[r2SCAN] La3Pt8Sb in #160: electric field gradient V_zz at Sb = 6.69 ×10²¹ V/m², η_Q(Sb) = 0.00, Sb quadrupolar coupling magnitude = 87.9 MHz, highest pure quadrupole resonance frequency of antimony = 26.4 MHz
[r2SCAN] CaNi6B4 in #164: electric field gradient V_zz at Ca = 3.81 ×10²¹ V/m², η_Q(Ca) = 0.00, Ca quadrupolar coupling magnitude = 3.76 MHz, highest pure quadrupole resonance frequency of calcium = 0.805 MHz, electric field gradient V_zz at Ni = -1.72 ×10²¹ V/m², η_Q(Ni) = 0.74
[r²SCAN+rVV10] TlAg3HfTe4 in #215: electric field gradient V_zz at Tl = 0.00 ×10²¹ V/m², electric field gradient V_zz at Ag = -2.98 ×10²¹ V/m², η_Q(Ag) = 0.00, electric field gradient V_zz at Hf = 0.00 ×10²¹ V/m², electric field gradient V_zz at Te = -10.6 ×10²¹ V/m², η_Q(Te) = 0.00
[r2SCAN] HfZrMoPd in #99: electric field gradient V_zz at Pd = -9.55 ×10²¹ V/m², η_Q(Pd) = 0.00, Pd quadrupolar coupling magnitude = 152 MHz, highest pure quadrupole resonance frequency of palladium = 45.7 MHz
[r²SCAN+rVV10] CsRbGeOSeS in #12: electric field gradient V_zz at S = 16.0 ×10²¹ V/m², η_Q(S) = 0.10, S quadrupolar coupling magnitude = 26.8 MHz, highest pure quadrupole resonance frequency of sulfur = 13.4 MHz
[r2SCAN] La2Zn5Ge in #63: electric field gradient V_zz at Ge = -5.15 ×10²¹ V/m², η_Q(Ge) = 0.14, Ge quadrupolar coupling magnitude = 24.4 MHz, highest pure quadrupole resonance frequency of germanium = 4.06 MHz
[r²SCAN+rVV10] Fr2RbTaPo4 in I-42m: electric field gradient V_zz at Fr = -21.4 ×10²¹ V/m², η_Q(Fr) = 0.37, electric field gradient V_zz at Rb = -5.20 ×10²¹ V/m², η_Q(Rb) = 0.00, Rb quadrupolar coupling magnitude = 16.8 MHz, highest pure quadrupole resonance frequency of rubidium = 8.40 MHz
[r²SCAN+rVV10] ordered RbGa0.5Al0.5S2 in #70: electric field gradient V_zz at S = -7.42 ×10²¹ V/m², η_Q(S) = 0.96, S quadrupolar coupling magnitude = 12.5 MHz, highest pure quadrupole resonance frequency of sulfur = 7.13 MHz
[r²SCAN+rVV10] Ba2IrNSe in #123: electric field gradient V_zz at Ba = -12.7 ×10²¹ V/m², η_Q(Ba) = 0.99, Ba quadrupolar coupling magnitude = 72.5 MHz, highest pure quadrupole resonance frequency of barium = 41.8 MHz, electric field gradient V_zz at N = -4.57 ×10²¹ V/m², η_Q(N) = 0.00
[r²SCAN+rVV10] Rb2ReI2Cl4 in #12: electric field gradient V_zz at Cl = 14.0 ×10²¹ V/m², η_Q(Cl) = 0.03, Cl quadrupolar coupling magnitude = 27.7 MHz, highest pure quadrupole resonance frequency of chlorine = 13.9 MHz
[r2SCAN] AcSnRuO6 in #163: electric field gradient V_zz at Ac = -18.4 ×10²¹ V/m², η_Q(Ac) = 0.01, electric field gradient V_zz at Sn = 4.05 ×10²¹ V/m², η_Q(Sn) = 0.06, electric field gradient V_zz at Ru = 0.85 ×10²¹ V/m², η_Q(Ru) = 0.30
[r2SCAN] SrRh2SnAs in P4/nmm: electric field gradient V_zz at Sr = 2.08 ×10²¹ V/m², η_Q(Sr) = 0.00, Sr quadrupolar coupling magnitude = 15.3 MHz, highest pure quadrupole resonance frequency of strontium = 2.55 MHz, electric field gradient V_zz at Sn = -12.7 ×10²¹ V/m², η_Q(Sn) = 0.00
[r²SCAN+rVV10] ordered Y2Sn0.5Ge0.5Te in #119: electric field gradient V_zz at Sn = -3.16 ×10²¹ V/m², η_Q(Sn) = 0.00, electric field gradient V_zz at Ge = -4.06 ×10²¹ V/m², η_Q(Ge) = 0.00, Ge quadrupolar coupling magnitude = 19.3 MHz, highest pure quadrupole resonance frequency of germanium = 3.21 MHz
[r²SCAN+rVV10] Pr3Au3Bi4 in I-43d: electric field gradient V_zz at Bi = -47.1 ×10²¹ V/m², η_Q(Bi) = 0.00, Bi quadrupolar coupling magnitude = 480 MHz, highest pure quadrupole resonance frequency of bismuth = 80.1 MHz
[r²SCAN+rVV10] potassium tetrathiovanadate in #62: electric field gradient V_zz at V = -0.66 ×10²¹ V/m², η_Q(V) = 0.44, V quadrupolar coupling magnitude = 0.824 MHz, highest pure quadrupole resonance frequency of vanadium = 0.173 MHz
[r2SCAN] Sc4Cu3Al in #123: electric field gradient V_zz at Sc = -0.11 ×10²¹ V/m², η_Q(Sc) = 0.22, Sc quadrupolar coupling magnitude = 0.591 MHz, highest pure quadrupole resonance frequency of scandium = 0.126 MHz, electric field gradient V_zz at Al = -0.64 ×10²¹ V/m², η_Q(Al) = 0.00
[r2SCAN] TiVGa2 in P4/mmm: electric field gradient V_zz at Ti = 2.69 ×10²¹ V/m², η_Q(Ti) = 0.00, Ti quadrupolar coupling magnitude = 16.1 MHz, highest pure quadrupole resonance frequency of titanium = 3.44 MHz, electric field gradient V_zz at V = 1.74 ×10²¹ V/m², η_Q(V) = 0.00
[r²SCAN+rVV10] SnGeS2 in Pmn21: electric field gradient V_zz at Sn = -14.0 ×10²¹ V/m², η_Q(Sn) = 0.36, electric field gradient V_zz at Ge = -8.57 ×10²¹ V/m², η_Q(Ge) = 0.20, Ge quadrupolar coupling magnitude = 40.6 MHz, highest pure quadrupole resonance frequency of germanium = 6.75 MHz
[r²SCAN+rVV10] K2NpI6 in R-3: electric field gradient V_zz at K = 0.69 ×10²¹ V/m², η_Q(K) = 0.00, K quadrupolar coupling magnitude = 1.01 MHz, highest pure quadrupole resonance frequency of potassium = 0.505 MHz, electric field gradient V_zz at I = 13.1 ×10²¹ V/m², η_Q(I) = 0.12
[r²SCAN+U] Ca2MnNpO6 in #148: electric field gradient V_zz at Ca = 4.20 ×10²¹ V/m², η_Q(Ca) = 0.00, Ca quadrupolar coupling magnitude = 4.14 MHz, highest pure quadrupole resonance frequency of calcium = 0.887 MHz, electric field gradient V_zz at Mn = 0.21 ×10²¹ V/m², η_Q(Mn) = 0.00
[r²SCAN+U] BaFe2Nb2O9 in Fmm2: electric field gradient V_zz at Nb = 5.72 ×10²¹ V/m², η_Q(Nb) = 0.03, Nb quadrupolar coupling magnitude = 44.3 MHz, highest pure quadrupole resonance frequency of niobium = 7.38 MHz
[r²SCAN+rVV10] ThSnCl6 in #163: electric field gradient V_zz at Cl = 6.68 ×10²¹ V/m², η_Q(Cl) = 0.34, Cl quadrupolar coupling magnitude = 13.2 MHz, highest pure quadrupole resonance frequency of chlorine = 6.72 MHz
[r²SCAN+U+rVV10] VBrF in #12: electric field gradient V_zz at Br = -6.09 ×10²¹ V/m², η_Q(Br) = 0.78, Br quadrupolar coupling magnitude = 45.5 MHz, highest pure quadrupole resonance frequency of bromine = 24.9 MHz, electric field gradient V_zz at F = -5.94 ×10²¹ V/m², η_Q(F) = 0.33
[r2SCAN] MoFe14Al in Cmmm: electric field gradient V_zz at Mo = -3.06 ×10²¹ V/m², η_Q(Mo) = 0.82, Mo quadrupolar coupling magnitude = 1.63 MHz, highest pure quadrupole resonance frequency of molybdenum = 0.444 MHz, electric field gradient V_zz at Al = 0.63 ×10²¹ V/m², η_Q(Al) = 0.67